A neutral Te vacancy (site 4 of 4) in W2TiMoTe8 [P-6m2] (36-atom cell, from the pure elements) was studied in rVV10, where its E<sub>form</sub> equals 0.32 eV.
Within HSE06, a neutral interstitial lithium atom (Li<sub>i</sub>) in Ge<sub>2</sub>Si [P-3m1] (Ge-rich limit, 24-atom supercell) (remark: doubtful: it includes the strain energy of another functional's geometry) is found to have an E<sub>form</sub> of 0.58 eV.
Within PBEsol, a neutral missing sulfur atom (V<sub>S</sub>) in RbAg<sub>2</sub>PS<sub>2</sub>Se<sub>2</sub> [C2] (32-atom host supercell, chemical potentials taken from the elemental phases) is found to have an E<sub>form</sub> of 1.31 eV.
Within PBEsol, a neutral missing selenium atom (V<sub>Se</sub>) (site 1 of 2) in Cu<sub>2</sub>FeSiSe<sub>4</sub> [Fmm2] (32-atom host supercell, chemical potentials taken from the elemental phases) (remark: doubtful) is found to have an E<sub>form</sub> of 2.82 eV.
A neutral Kr interstitial in Cs3YF6 [P-1] (30-atom cell, from the pure elements) was studied in r2SCAN+rVV10, where its E<sub>form</sub> equals 1.16 eV.
A neutral interstitial copper atom (Cu<sub>i</sub>) in SrSbAsO<sub>6</sub> [P312] (27-atom host supercell, chemical potentials taken from the elemental phases) was studied in optB86b-vdW (remark: doubtful: it includes the strain energy of another functional's geometry), where its E<sub>form</sub> equals 2.82 eV.
Within r2SCAN, a neutral arsenic self-interstitial (As<sub>i</sub>) in Ni<sub>5</sub>GeAs [P4/mmm] (28-atom host supercell, chemical potentials taken from the elemental phases) is found to have an E<sub>form</sub> of 2.93 eV.
Within r2SCAN, a neutral H vacancy in CsRbHOCl [Cm] (30-atom cell, from the pure elements) is found to have an E<sub>form</sub> of 2.73 eV.
A neutral missing cobalt atom (V<sub>Co</sub>) (6-fold site) in Hf<sub>4</sub>Co<sub>7</sub>Ge<sub>3</sub>Si<sub>3</sub> [R3m] (34-atom host supercell, chemical potentials taken from the elemental phases) was studied in SevenNet-0 (machine-learned potential), where its E<sub>form</sub> equals 1.20 eV.
Within mBEEF, a neutral selenium self-interstitial (Se<sub>i</sub>) in Hf<sub>2</sub>SnSe<sub>6</sub> [C2/m] (27-atom host supercell, chemical potentials taken from the elemental phases) (remark: doubtful: it includes the strain energy of another functional's geometry) is found to have an E<sub>form</sub> of 2.19 eV.
Within SevenNet-l3i5 (machine-learned potential), a neutral Li vacancy in LiF2H [R-3m] (32-atom cell, from the pure elements) is found to have an E<sub>form</sub> of 5.55 eV.
A neutral missing indium atom (V<sub>In</sub>) (next to 3 As and 1 Sb) in In<sub>4</sub>Ga<sub>3</sub>As<sub>4</sub>Sb<sub>3</sub> [Cm] (42-atom host supercell, chemical potentials taken from the elemental phases) was studied in LDA (remark: doubtful: it includes the strain energy of another functional's geometry), where its E<sub>form</sub> equals 1.77 eV.